Simulation summary

MS0 run on SrMn2As2 in P-3m1, with the lattice vectors of SrMn2P2 finished: theoretical band gap = 0.0 eV
MACE-MPA-0 (machine-learned potential) run on Cu2ZnGeTe4 in I-42m finished: atomic volume = 28 Å³/atom
PBEsol run on HgCdZn2Se4 in Pmm2 finished: ΔE_f = -0.5 eV/atom
HSE06 run on MgHgZn2Te4 in P-4m2, with the lattice vectors of CdHgZn2Te4 finished: mean NN distance = 2.721 Å, average distance from the Mg site to its 4 nearest neighbors = 2.796 Å